A $\mathrm{Mg_{Si}}$-$\mathrm{B_{Si}}$ pair in β-silicon nitride (space group P6$_3$/m, No. 176) (charge 0, spin 1/2, about C1 symmetry, nucleus: Mg with 4 N at 1.90 to 2.06 Å, part of the defect, 2.06 Å from the atom with the most spin) was studied in hybrid DFT (HSE06) (remark: the isotropic part lacks core polarization), where its principal ²⁵Mg hyperfine value (smallest in size) equals 0.95 MHz, its principal ²⁵Mg hyperfine value (middle in size) equals 2.69 MHz and its principal ²⁵Mg hyperfine value (largest in size) equals 2.80 MHz. Within hybrid DFT (HSE06), a $\mathrm{Si_{Zr}}$-$\mathrm{Mg_{Zr}}$ pair in baddeleyite (zirconia) (charge -1, spin 1/2, about C1 symmetry, nucleus: Mg with 7 O at 2.04 to 2.42 Å, part of the defect, 4.79 Å from the atom with the most spin) (remark: this charge is never the stable one; the isotropic part lacks core polarization) is found to have a principal ²⁵Mg hyperfine value (smallest in size) of 0.01 MHz, a principal ²⁵Mg hyperfine value (middle in size) of 0.01 MHz and a principal ²⁵Mg hyperfine value (largest in size) of -0.23 MHz.